Calculated properties

## iridium (space group No. 225), constant hydrostatic P = 4 GPa, tension ∥ [111], other σij relaxed, σ and ε referenced to the state under P alone
r²SCAN results
remark: past the first instability in r2SCAN
min. Ir-Ir distance at max. stress (neighbors defined at zero strain): 2.64 Å
longest Ir–Ir bond length at peak stress (bonds as defined in the unstrained crystal): 3.01 Å